DFT results

Compound	Space group	Case	Theory	Remark	Result
Mg3(BO3)F3	P63/m	-	HSE	-	calculated lowest direct bandgap 7.66 eV
Cu2PdCl4	C2, No. 5	-	HSEsol	-	net magnetization 0.00 Bohr magnetons per atom
ThMgZn2	Fm-3m, No. 225	-	r²SCAN	-	mean atomic volume 21.3 Å^3/atom
KTlCl2	P4/mmm, No. 123	gap: HSE06, wavelength: 589, thickness: 500	r²SCAN+rVV10	-	calculated Kane energy at the minimum direct band gap 2.01 eV
pyrite-type cobalt phosphosulphide	-	-	r²SCAN	-	bulk elastic modulus 159 GPa
KCu2F4	P-1, No. 2	-	r²SCAN+rVV10	the magnetic order is undecided	largest local moment 0.44 Bohr magnetons; volume magnetization μ0M 0.11 T; unsigned degree of spin polarisation at EF 100 %; FM stabilisation energy against the most favourable competing order 0.0 meV per magnetic atom
hexagonal close-packed technetium(0001) slab	-	-	r²SCAN	-	surface energy σ 2.34 J/m2
Na3Mg2SbO6	C2/m, No. 12	-	TASK	-	calculated Eg 5.30 eV
LuSF	P4/nmm, No. 129	-	r²SCAN	-	electronic dielectric constant 5.46; lowest zone-center optical phonon frequency 82 1/cm; highest zone-centre phonon wavenumber with the longitudinal-optical (LO) correction 433 1/cm
LuZnIn	P63mc, No. 186	-	r²SCAN	-	net magnetization 0.00 Bohr magnetons per atom
inverse spinel nickel manganite	P4122, No. 91	-	HSE	-	calculated lowest direct bandgap 2.41 eV; ρ 5.25 g/cm³
VRhAs	Pnma	-	r²SCAN	-	G 87 GPa; Young's modulus (Y) 223 GPa